compound  symmetry  case  theory  remark  result
Pd2Si  P-62m  Sb_i  optB86b-vdW on r2SCAN geometries  not checked against measurements; a lower, disordered structure isn't counted  Sb defect formation energy (reference: elemental bulk Sb) 1.23 eV
MFM capacitor at V = 0 (film: Pca21 HfO2 (001), both electrodes: Mo (110))  -  8 cation planes thick, bcc Mo strained to fit the film, abrupt single-domain model, polarization counted from cubic fluorite, with 1 O added for each outermost cation at its top interface, polarized toward the top interface, at the interface that the polarization points toward  r2SCAN+rVV10  not checked against measurements  N_contacts/A for O(film)–Mo(electrode) 31.8 per nm²; minimum distance between O in the film and Mo in the electrode 2.05 Å; mean interfacial bond length between film O and electrode Mo 2.22 Å; N_contacts/A for Hf(film)–Mo(electrode) 28.0 per nm²; minimum distance between Hf in the film and Mo in the electrode 2.94 Å; mean interfacial bond length between film Hf and electrode Mo 3.38 Å